monoclinic hafnium oxide (P21/c), (Sr_Hf–V_O) defect complex | HSE06 hybrid DFT | total magnetization for charge state q = 0: 0 μ_B | total magnetization for charge state q = -1: 1 μ_B | total magnetization for charge state q = -2: 0 μ_B
rhombohedral perovskite lanthanum aluminate, (Ca_La–V_La) defect complex | HSE06 hybrid DFT (remark: the host may rearrange around Ca_La–v_La(+1); a lower state of Ca_La–v_La(+1) may be missing) | total magnetization for charge state q = +1: 1 μ_B